Compound	Symmetry	Functional	Computed band gap [eV]	measured
Li5Ga7Al3Sn5Sb5	No. 25	HSE06	0.00	-
KNa2PO4	No. 33	HSE06	6.21	-
W4Mo3Te6S8	No. 147	r²SCAN+rVV10	0.70	-
ZrO(O2)	P21/m	r2SCAN	4.04	-
SnSbSeSF	No. 12	HSE06+D3	1.46	-
SbIF2	Pca21	r²SCAN+D4	3.00	-
SrCuP3	No. 19	HSE06	1.35	-
NaTl2BiF6	No. 14	r2SCAN	4.40	-
Pt2TiO6	No. 18	r²SCAN+U	0.90	-
LiThSbO	No. 129	HSE06	0.80	-
GeTe2S8O18F6	No. 2	HSE06+D3	2.13	-
BiRhTe	No. 198	HSE06	0.38	-
C18H5	No. 10	HSE06	0.75	-
Ga2Se5	No. 58	r²SCANh	1.84	-
Cu9Be5AuSi5S20	No. 82	HSE06	3.07	-
Ge4SiO4TeSe5	No. 81	HSE06	2.91	-
AlSbO4	No. 13	evGW0	5.39	-
MgZnTe2	I-42d	G0W0 with spin-orbit coupling	2.99	-
Mg3Zn9As8	No. 24	HSE06	1.31	-
Li3GeSb3Te7	No. 146	r2SCAN	0.88	-
HgGa2	No. 164	r²SCAN+rVV10	0.00	-
ZnAs2	No. 14	HSE06	0.96	band gap 0.9 eV (298 K)
LaSbS4	I41/a	G0W0 with spin-orbit coupling	1.64	-
Ti4SiN2	No. 63	r2SCAN	0.00	-